DFT results

We ran DFT (r2SCAN) on CsK2NaGe9 in #107 and found that its cell volume per atom is 32.0 Å³ per atom.
When P63/mcm Mn5Ge3(0001) on a P-3m1 ZrS2(0001) substrate is calculated with r2SCAN+rVV10, the minimum distance across the interface d_min is 2.54 angstrom and the interface dipole barrier is -1.74 eV.
When Hf5ZnB8 in #166 is calculated with DFT (r2SCAN), the modulus of elasticity in shear is 166 GPa and the modulus of elasticity in tension is 392 GPa.
We ran r2SCAN+rVV10 on Fm-3m NaF(100) on a P42/mmc PtS(101) substrate and found that its ideal work of separation is 0.413 J/m2, its minimum distance across the interface d_min is 2.24 angstrom and its interface dipole barrier is -2.28 eV.
When Yb/SiGe(100) is calculated with r2SCAN with HSE06 band edges, the electron Schottky barrier is 0.265 eV and the hole Schottky barrier is 0.769 eV.
We ran r2SCAN+U on Na2FeAlO4 in #7 and found that its smallest supercell area matching sapphire(0001) to within 2% is 237 Å² and its lattice-mismatch strain for the best simple fit to an α-Al2O3(0001) substrate is 3.0 %.
When Fm-3m Li2S(110) on a P-4m2 AlInP2(112) [zincblende (110)] substrate, fit 4 is calculated with r2SCAN+rVV10, the ideal work of separation is 0.501 J/m2, the minimum distance across the interface d_min is 2.37 angstrom and the interface dipole barrier is -1.06 eV.
When Fm-3m SrF2(111) on P4/nmm BaHfN2(001) is calculated with r2SCAN+rVV10, the ideal work of separation is 0.373 J/m2, the minimum distance across the interface d_min is 2.73 angstrom and the interface dipole barrier is 0.360 eV.
We ran r2SCAN+rVV10 on a bilayer of NbPdTe5 and found that its normal stiffness is 48.7 GPa/nm, its k_s is 11.1 GPa/nm and its interlayer gap between outermost atomic planes is 2.32 angstrom.
When P63/mmc WSe2(0001) on a P3121 Se(10-10) substrate is calculated with r2SCAN+rVV10, the ideal work of separation is 0.258 J/m2, the minimum distance across the interface d_min is 3.34 angstrom and the interface dipole barrier is 0.0165 eV.
When Cmce Ga(001) on a P63/mmc BN(0001) substrate is calculated with r2SCAN+rVV10, the minimum distance across the interface d_min is 3.35 angstrom and the interface dipole barrier is 0.546 eV.
When BaCuAlSi2S7 in #144 is calculated with DFT (r2SCAN), the cell volume per atom is 22.1 Å³ per atom.
When Fm-3m SrF2(111) on a P4/nmm Ba2OTe(001) substrate, fit 2 is calculated with r2SCAN+rVV10, the ideal work of separation is 0.313 J/m2, the minimum distance across the interface d_min is 2.81 angstrom and the interface dipole barrier is -0.0664 eV.
When Pnma Cr3C2(001) on P42/mnm GeO2(100), fit 3 is calculated with r2SCAN+rVV10 with HSE06 band edges (remark: this method failed a lab check: a barrier's change between two metals on one substrate), the electron Schottky barrier is 0.0955 eV and the hole Schottky barrier is 3.65 eV.
When Fm-3m KCl(100) on a P63mc GaN(10-10) substrate is calculated with r2SCAN+rVV10, the ideal work of separation is 0.408 J/m2, the minimum distance across the interface d_min is 2.50 angstrom and the interface dipole barrier is -1.70 eV.
We ran DFT (r2SCAN) on lithium metahafnate in #15 and found that its mass density is 6.69 g/cm3, its energy relative to the most stable decomposition products is -23 meV per atom and its cohesive energy E_c is 6.01 eV atom⁻¹. Experiment gives Li2HfO3 (Cc) a density of 6.54 g/cm³ (directly measured, not X-ray density).
When I41/a SrWO4(112) on a P63mc CdSe(11-20) substrate is calculated with r2SCAN+rVV10, the ideal work of separation is 0.539 J/m2, the minimum distance across the interface d_min is 2.28 angstrom and the interface dipole barrier is -0.0475 eV.
We ran r2SCAN+rVV10 on Pm-3m Ba3SnO(100) on Fm-3m KF(100) (remark: this method failed a lab check: work of separation) and found that its ideal work of separation is 0.467 J/m2.
We ran HSE06+SOC on the In0.3125Ga0.6875As0.125Sb0.875/In0.25Al0.75As0.1875Sb0.8125 heterojunction, coherently strained to (001)-oriented GaSb and found that its conduction band discontinuity ΔE_c (positive if higher in In0.25Al0.75As0.1875Sb0.8125) is 0.715 eV, its valence band discontinuity ΔE_v (positive if higher in In0.3125Ga0.6875As0.125Sb0.875) is 0.367 eV, its calculated energy gap of In0.3125Ga0.6875As0.125Sb0.875 is 0.333 eV and its calculated energy gap of In0.25Al0.75As0.1875Sb0.8125 is 1.42 eV.
When the In0.75Al0.1875Ga0.0625As/In0.1875Al0.8125As0.25Sb0.75 heterojunction, coherently strained to (001)-oriented InAs0.9375Sb0.0625 is calculated with HSE06+SOC, the conduction band discontinuity ΔE_c (positive if higher in In0.1875Al0.8125As0.25Sb0.75) is 1.12 eV, the valence band discontinuity ΔE_v (positive if higher in In0.75Al0.1875Ga0.0625As) is -0.170 eV, the calculated energy gap of In0.75Al0.1875Ga0.0625As is 0.506 eV and the calculated energy gap of In0.1875Al0.8125As0.25Sb0.75 is 1.46 eV.
We ran DFT (r2SCAN) on ZnIn2SnP4 in I-42m and found that its cell volume per atom is 24.2 Å³ per atom.
We ran DFT (r2SCAN) on NiAs on InP(110) and found that its areal energy density of the interface is 0.677 J/m2.
When Im-3m Fe(110) deposited on F-43m BAs(110) is calculated with r2SCAN+rVV10 with HSE06 band edges (remark: this method failed a lab check: a barrier's change between two metals on one substrate), the electron Schottky barrier is 1.12 eV and the hole Schottky barrier is 0.636 eV.
When P63/mmc AuSn(10-11) on a P42/mnm ZnSb2O6(100) substrate is calculated with r2SCAN+rVV10, the minimum distance across the interface d_min is 2.02 angstrom and the interface dipole barrier is -2.01 eV.